DFT results

Calculations on NaAlSSe (space group R3m) with PET-MAD-S 1.6 (machine-learned potential) yield a lowest zone-center optical phonon frequency (negative if imaginary) of 61.54 cm-1.
With DFT (PBEsol), we obtain for Ir2TlGe2 (space group P-3m1) a lowest zone-center optical phonon frequency (negative if imaginary) of 18.33 cm-1.
With DFT (r2SCAN), we obtain for ScPb2NbO6 (space group P4/mmm) a lowest zone-center optical phonon frequency (negative if imaginary) of -214.4 cm-1.
With PET-OMat-S (machine-learned potential), we obtain for TaTiSi2 (space group Cmmm) (-3% (001) biaxial strain, out-of-plane dimension fixed) a lowest zone-center optical phonon frequency (negative if imaginary) of -26.22 cm-1.
Calculations on anatase titanium dioxide (uniaxial strain ∥ [110]: +2%, transverse dimensions constant) with DFT (PBEsol) yield a lowest zone-center optical phonon frequency (negative if imaginary) of 109.4 cm-1.
Calculations on wurtzite ZnS (space group P63mc) with DFT (PBEsol) yield a lowest zone-center optical phonon frequency (negative if imaginary) of 69.04 cm-1 and a mean high-frequency relative permittivity of 5.993. In the lab, ZnS (phase not stated) shows an electronic permittivity of 5.2 (optical dielectric constant).
Calculations on ZB gallium arsenide (uniaxial strain ∥ [111]: +2%, transverse dimensions constant) with DFT (PBE) yield a lowest zone-center optical phonon frequency (negative if imaginary) of 245.4 cm-1.
With DFT-LDA, we obtain for InBN2 (space group P-6m2) a lowest zone-center optical phonon frequency (negative if imaginary) of -304.3 cm-1.
With DFT (PBE), we obtain for Ga2NP (space group P3m1) (fixed Al2NP cell) a lowest zone-center optical phonon frequency (negative if imaginary) of 86.20 cm-1.
Calculations on Zn7S6Se (space group Imm2) with DFT-LDA yield a lowest zone-center optical phonon frequency (negative if imaginary) of 44.74 cm-1.
Calculations on perovskite barium zirconium sulfide (+3% (100) biaxial strain, out-of-plane dimension fixed) with DFT (r2SCAN) yield a lowest zone-center optical phonon frequency (negative if imaginary) of 37.84 cm-1.
With PET-OMAD-S (machine-learned potential), we obtain for CdBe4S5 (space group R3m) a lowest zone-center optical phonon frequency (negative if imaginary) of 49.60 cm-1.